Calculations on CH3N(ads) → CH3(ads) + N(ads) on C54-TiSi2(131) (Si/Ti termination, a < b < c) with optB88-vdW//rev-vdW-DF2 (remark: not checked against measurements) yield a reaction energy for separately adsorbed reactants and products of -0.28 eV.